substitutional B on the C sublattice with added H, close to the interface of SiO2 on 4H-SiC(11-20), interface 1, depth 2.2 Å on the 4H-SiC side | HSE06 (remark: one site in one model; not checked against measurements) | binding energy of H (positive for bound) referenced to the H interstitial 6.8 Å deep in 4H-SiC, E_F at midgap of 4H-SiC: 2.47 eV | energy gained by moving H from an interstitial site 6.8 Å into 4H-SiC to the bound site, E_F at the conduction-band edge of 4H-SiC: -0.16 eV